Simulation summary

Substitutional manganese on the aluminum site (MnAl) in wurtzite AlN [P6_3mc, no. 186] (charge 0, spin 2, about C3v symmetry, nucleus: N with 3 Al at 1.86 to 1.89 Å and 1 Mn at 1.99 Å, 1.99 Å from the atom with the most spin, mean of 3 alike) was studied in PBEsol on HSE06 geometries, where its ¹⁴N isotropic hyperfine coupling constant equals 1.48 MHz, its dipolar hyperfine coupling T of ¹⁴N (A∥ = A_iso + 2T) equals -0.67 MHz, its quadrupolar coupling constant CQ for nitrogen-14 equals 0.61 MHz and its Voronoi spin population of the atom equals 0.101 electrons.
AlH3(N(CH3)3)/Ru(0001) precovered with F at a density of 11.8 nm⁻² (1.02 nm² cell) was studied in r2SCAN+rVV10//rev-vdW-DF2 (remark: the same calculation in rev-vdW-DF2 missed its lab check on clean surfaces; an adsorbed state may be short-lived; it may split as it lands), where its adsorbate binding energy (negative = attractive) equals -4.27 eV.
An O atom (bonded to 1 In and 3 Zn; 2.84 Å from the defect) at an O vacancy holding one H (charge +1; as H on metal; the missing O was bonded to 1 Ga and 2 Zn; nearest metals Ga at 1.8 Å, Zn at 2.1 Å, Zn at 2.8 Å, Zn at 3.2 Å and Zn at 3.3 Å) in amorphous phase of In-Ga-Zn-O with 1:1:4 cation stoichiometry was studied in DFT (r2SCAN) (remark: not checked against measurements; a learned potential made the glass; without the cell's charged background, about 0.2 eV higher per unit of positive charge; with the core hole its sign may differ), where its O 1s XPS binding energy shift (initial-state approximation) referenced to the mean of all O sites in the defect-free film equals 0.50 eV and its initial-state ΔBE(O 1s) vs. the same atom without the defect equals 0.22 eV.
Within r2SCAN ΔSCF, a Ga atom (neighbours O at 1.87, 1.88, 1.92, 1.96 and 2.13 Å; nearest metal In at 3.08 Å) in In-Ga-O in the amorphous phase (In:Ga at. ratio 1:2) (defect-free, quenched sample 3) (remark: not checked against measurements; a learned potential made the glass) is found to have a Ga 2p binding energy relative to the average for gallium in the defect-free film of -0.40 eV.
Within DD-PBE0 on HSE06 geometries, Mn on Ti's site in rutile TiO2 [P42/mnm] (charge -2, spin 5/2, about D2h symmetry, nucleus: O with 2 Ti at 1.85 to 1.88 Å and 1 Mn at 2.11 Å, 2.11 Å from the atom with the most spin, mean of 4 alike) is found to have a ¹⁷O isotropic hyperfine coupling constant of -6.80 MHz, a ¹⁷O anisotropic hfi parameter (A∥ − a)/2 of -0.74 MHz, a ¹⁷O CQ of 1.23 MHz and a Voronoi spin population of the atom of 0.038 electrons.
a Ga vacancy near the interface of Al2O3 on Ga-terminated GaAs(001) (0.1 Å into the GaAs from interface 1, the upper cation-terminated (001) face of GaAs against Al2O3, at a site bonded to 2 As + 3 O) was studied in DFT (r2SCAN) (remark: one site in one model; a metastable level in HSE06; includes a wider rearrangement of the stack; not converged with the cell's size; the same calculation in HSE06 missed its lab check), where its ε(-1/-2) − E_VBM, GaAs equals 0.58 eV and its ε(-2/-3) − E_VBM, GaAs equals 0.38 eV.
Within r2SCAN+rVV10//rev-vdW-DF2, IrF(ads) → Ir(ads) + F(ads) on N-covered Ir(111) (3.9 N atoms/nm²) (1.03 nm² cell) (remark: the same calculation in rev-vdW-DF2 missed its lab check on clean surfaces' barriers) is found to have an ETS − EIS, with the adsorbed reactant as initial state of 1.49 eV, a reverse barrier height, Eb,rev, from products at infinite separation on the surface of 0.32 eV and a ΔETS relative to the clean surface (gas-phase reference for both) of 0.78 eV.
Within RPBE, a 6-atom Sn cluster on Mo(110), with half a layer of O in threefold hollows (2×1) (unreacted with the surface) (remark: the same calculation in r2SCAN+rVV10 missed its lab check; a larger cell may hold a lower, longer shape; rests on an intact structure that is metastable against reacting with the surface) is found to have a total energy difference, heaped or upright configuration minus flat-lying configuration of 0.22 eV.
The band of the antisymmetric Si-C stretch of CH3 bonded to Si (mixed with the rock of CH3 bonded to Si; 2 modes per cell) at the reacting site after the step O-H* + SiMe3(NMe2) → O-SiMe3* + HNMe2 on hexagonal La2O3(0001) hydroxylated to 10.0 OH groups per nm² (1.2 nm² cell) was studied in r2SCAN+rVV10 (remark: one of several forms of this termination; the product may have lower forms), where its avg. bond length (stretching bonds) equals 1.878 Å, its Cartesian spring constant between the bonded atoms along the internuclear axis equals 14.0 eV/Å² and its fraction of the band's vibrational character from the assigned motion equals 61 %.
The recoil ejection of GaF from the surface of rearranged form of bare β-Ga2O3(010), then modified (O replaced by 2 F: 0.7 per nm²) (kick along the outward normal to the group GaF as a whole with ligands that it shared with its neighbours, which has 3 Ga-O and 1 F-Ga bonds to the surface and whose Ga lies 0.53 Å below the highest atom, 1.37 nm² cell at 0 K) was studied in DFT (r2SCAN), where its mean Bader charge on the bonded O neighbors before the kick equals -1.23 e.
Within r2SCAN-D4 on a saddle from the learned potential OrbMol-v2, the gas-phase ligand exchange NbCp(CO)4 + AlCl3 → NbCl(CO)4 + AlCpCl2 (remark: not checked against measurements; DFT didn't confirm this saddle) is found to have an electronic energy of the transition state for step 2 of 2 on the singlet pathway relative to the separated reactants of 38.4 kJ/mol.
Within DFT (r2SCAN), the nearest metal to an H on metal at interstitial H (charge -1) in In-Zn-O in the amorphous phase (In:Zn at. ratio 1:1) (remark: such values missed their lab check; a learned potential made the glass; some sites may ionize in a larger cell; some sites include a lasting rearrangement of the glass; most sites probably have a lower form) is found to have an average magnitude of C_Q(⁶⁷Zn) over 18 such Zn sites of 16.8 MHz, a lowest absolute value of C_Q(⁶⁷Zn) across 18 Zn-occupied sites of 8.6 MHz, a ⁶⁷Zn NMR quadrupolar coupling magnitude abs(C_Q), highest of 18 Zn sites of 34.5 MHz, a SD (1σ) of abs(C_Q) for ⁶⁷Zn over 18 Zn sites of 6.1 MHz, a mean ⁶⁷Zn abs(C_Q), 14 sites bonded to 3 O and 1 H of 17.3 MHz and a mean ⁶⁷Zn abs(C_Q), 4 sites bonded to 4 O and 1 H of 15.2 MHz.
Molybdenum atoms randomly occupying tantalum lattice sites in TaC [Fm-3m, no. 225] (12.0 per 100 lattice sites, or 24% of the Ta sites) was studied in DFT-PBEsol, where its electronic density of states at the Fermi energy, N(EF) equals 0.31 states/(eV atom).
The reaction GeH4(g) → GeH3* + H* (dissociative adsorption; GeH3 goes to the In atom and H to the P atom) at two bonded surface atoms (bare In and bare P) on bare InP(110) (1.47 nm² cell) was studied in RPBE//r2SCAN+rVV10 (remark: r2SCAN+rVV10 missed its lab check on barriers), where its Ea from the adsorbed state equals 1.28 eV, its saddle-point energy relative to the separated reactants equals 1.38 eV, its energy barrier of the reverse step equals 1.24 eV and its energetic span δE, max(Ej − Ei) with state j after state i equals 1.38 eV.
Within r2SCAN+rVV10, the added Co atom (originally bonded to 3 Co) carrying 2 HCOO on Co(0001) slab with an adatom (1.31 nm² cell) (remark: a state may be metastable) is found to have a Bader net atomic charge (NAC) of Co of 0.63 e, a Σq_Bader over the ligands of -1.42 e, an outward relaxation of the Co atom of 0.13 Å, a shortest Co-surface bond distance, d_min of 2.26 Å and a number of surface bonds retained by the Co atom of 4.
the gas-phase dissociative ionization e⁻ + GaMe(OSiMe3) → GaMe⁺ + OSiMe3 + 2 e⁻ was studied in CCSD(T)//ωB97X-D3(BJ) (remark: not checked against measurements), where its reaction threshold energy from thermochemistry at 0 K equals 11.06 eV.
a bilayer of WSSe (Se-W-S from the bottom) on WSSe (S-W-Se from the bottom) sliding from AbA BcB to AbA CaC stacking (at +2% biaxial strain, sites lettered from the bottom, anions in capitals) was studied in optB86b-vdW (remark: not checked against measurements), where its lattice parameter fixed to that of the isolated monolayer at the same strain equals 3.296 Å, its change in the vacuum-to-vacuum electric potential difference, top minus bottom equals 90.3 mV, its out-of-plane 2D switchable polarisation (magnitude of ΔPz/2) equals 0.400 pC/m, its monolayer (1L) 2D stiffness C11 equals 118.7 N/m and its monolayer (1L) 2D stiffness C12 equals 23.5 N/m.
Al(100) slab, initially bare, with N surface coverage of 18.9 atoms per square nanometre (1.27 nm² cell) was studied in r2SCAN+rVV10 (remark: a rebuilt layer, which a real surface needn't reach), where its nbb,broken per simulation cell equals 142.
Within RPBE, substitutional Ru on Si sites at the (011) twin boundary of MnP-type NiSi (one solute atom per 0.66 nm²) (remark: not checked against measurements; may depend strongly on the coverage) is found to have a Rice-Wang change in work of separation per solute atom, solute at its most stable site on either fracture surface (negative if embrittling) of -0.43 eV.
Hf0.5Zr0.5O2 (polar orthorhombic, No. 29) doped with Sc on 3.12% of cation sites and H on 1.56% of anion sites (stress-free, one quasi-random Zr16Hf15ScO63H cell) was studied in r2SCAN+rVV10 (remark: not checked against measurements), where its a-axis lattice constant equals 5.245 Å, its lattice parameter b equals 5.039 Å and its lattice parameter c equals 5.065 Å.
Within DFT (r2SCAN), a Zn atom (bonded to 4 O at 1.91 to 2.07 Å) in Ga-Zn-O in the amorphous phase (Ga:Zn at. ratio 1:1) (defect-free, quenched sample 5) (remark: such values missed their lab check; a learned potential made the glass) is found to have a C_Q (e²qQ/h) of ⁶⁷Zn of -22.7 MHz and an asymmetry parameter η of the electric field gradient tensor of 0.63.
Within r2SCAN+rVV10, a shorted FeCAP made of (111)-oriented Pca21 ZrO2 and Ru(0001) electrodes (6 cation planes thick, hcp Ru strained to fit the film, abrupt single-domain model, polarization counted from cubic fluorite, with 1 O removed for each outermost cation at its top interface, polarized toward the top interface, planes counted from the interface that the polarization points away from) (remark: not checked against measurements) is found to have an out-of-plane polar offset Δz(cation–anion) at cation plane 1 of 0.13 Å, an out-of-plane polar offset Δz(cation–anion) at cation plane 2 of 0.16 Å, an out-of-plane polar offset Δz(cation–anion) at cation plane 3 of 0.15 Å, an out-of-plane polar offset Δz(cation–anion) at cation plane 4 of 0.15 Å and an out-of-plane polar offset Δz(cation–anion) at cation plane 5 of 0.14 Å.
Within DFT (r2SCAN), an O atom (bonded to 2 In and 2 Ga; 3.66 Å from the defect) at interstitial H (charge -1; as a hydroxyl; nearest metals Zn at 2.4 Å, Ga at 2.5 Å, Ga at 2.5 Å, Ga at 2.6 Å and Zn at 3.3 Å) in amorphous phase of In-Ga-Zn-O with 2:1:3 cation stoichiometry (remark: not checked against measurements; a learned potential made the glass; metals trap two of the electrons, and in HSE06 such forms are almost never as stable as charge +1; includes a lasting rearrangement of the glass; without the cell's charged background, about 0.2 eV higher per unit of positive charge; with the core hole its sign may differ) is found to have an O 1s XPS binding energy shift (initial-state approximation) referenced to the mean of all O sites in the defect-free film of 0.71 eV and an initial-state ΔBE(O 1s) vs. the same atom without the defect of 0.05 eV.
Within r2SCAN+rVV10, antipolar orthorhombic Pbca HfO2 with cation fractions of 3.12% scandium and 3.12% phosphorus (stress-free, one quasi-random Hf30ScPO64 cell) (remark: not checked against measurements) is found to have a smallest pseudocubic lattice constant of 4.988 Å, a pseudocubic lattice parameter bpc, with apc ≤ bpc ≤ cpc of 5.063 Å and a max(apc, bpc, cpc) of 5.229 Å.